DFT results

[r2SCAN] Tc4Co11Ge5 (R-3m), (01-15) surface: surface formation energy = 2.09 J m⁻²
[r2SCAN] beta-Y2Si2O7: net magnetic moment μ = 0.00 μ_B/atom
[r2SCAN] iron nickel boride FeNi2B (Pnma, no. 62): crystallographic density Dx = 8.02 g/cc, E_compound − E_competing phases = 37 meV/atom, E_coh = 5.24 eV per atom, total DOS at the Fermi energy = 0.53 per eV per atom
[r2SCAN] intermetallic MoRu (Cmmm, no. 65): enthalpy of formation = 0.01 eV per atom
[r2SCAN] lead tin oxide PbSnO4 (I-4, no. 82): atomic volume = 21.2 Å³/atom
[derived from r2SCAN and from the RPA on formation and cohesion (on r2SCAN's orbitals)] BiNbO4 (Pnna): RPA–DFT formation energy discrepancy = 0.074 eV per atom
[r2SCAN] iron cobalt silicide FeCoSi (Pnma, no. 62), (201) surface (remark: perhaps lowered by a distortion): surface formation energy = 1.89 J m⁻²
[r2SCAN] CdBaOSe (Cmcm, no. 63): modulus of rigidity = 22 GPa, E-modulus = 59 GPa